* methylated amorphous SiO2 (a model of SiOCH), with 2.8 Si-CH3 and 1.4 OH per nm², carrying the product of O-H* + Mo(cht)(CO)3 → O-Mo(CO)3(cht·H)*, reaction Mo(CO)3(cht·H)* + H2 → Mo(CO)2(cht·H)(H2)* + CO, 1.45 nm² periodic slab, gas held at 10 Pa: transition-state theory on rev-vdW-DF2//r2SCAN+rVV10 (remark: not checked against measurements; an unconfirmed saddle; one patch of a glass that a learned potential made; the ligand could probably leave far faster unaided; the precursor's own reaction is doubtful; the slab may have a lower form; with estimated vibrations) log10 of the forward rate constant from the adsorbed state (s⁻¹) at 250 °C 0.3
* amino-functionalized HfO₂(001) (monoclinic phase, μ-NH₂ coverage 3.8/nm², μ-OH coverage 3.8/nm²), reaction N-H* + Ru(tmm)(CO)3 → N-Ru(CO)3(tmm·H)* (Ru(tmm)(CO)3 = tricarbonyl(trimethylenemethane)ruthenium), 1.06 nm² periodic slab, gas held at 10 Pa: transition-state theory on ωB97M-V//r2SCAN+rVV10 (remark: r2SCAN+rVV10 missed its lab check on sticking probabilities; a lower, reacted state exists; the slab has a lower form; with estimated vibrations) log10 of the forward rate constant from the adsorbed state (s⁻¹) at 250 °C -3.2